[OFR2] covellite CuS: density of states N(E) averaged over approximately E_F ± 0.4 eV = 0.340 states/eV per atom
[HSE06] Ga6As3P2Sb [Cm, no. 8], +2% uniaxial strain along [001]: computed E_g (direct) = 0.933 eV, median optical transition energy = 3.893 eV
[PET-OMat-S (machine-learned potential)] V3RhPt4 [Amm2], at 8 GPa: average volume per atom = 13.9 A^3/atom
[SevenNet-l3i5 (machine-learned potential)] Cd6S2SeTe3 [P3m1]: Voigt–Reuss–Hill shear modulus = 12.44 GPa, E_Hill = 33.76 GPa, elastic stiffness constant C11 = 55.18 GPa, elastic stiffness constant C12 = 33.27 GPa, elastic stiffness constant C13 = 27.07 GPa, elastic stiffness constant C33 = 67.95 GPa
[SevenNet-0 (machine-learned potential)] RuNaCs2C6N6 [Fm-3m, no. 225]: ΔH_f = -0.28 eV/atom
[mBJ] BiAlO3 [C2/m, no. 12] (remark: doubtful): directionally averaged hole effective mass (harmonic mean) = 5.744 m_e
[mBEEF] Al2STe2 [Imm2, no. 44]: directionally averaged hole effective mass (harmonic mean) = 0.763 m_e
[PBEsol] NaCoRhF6 [P312]: ΔH_f = -1.82 eV/atom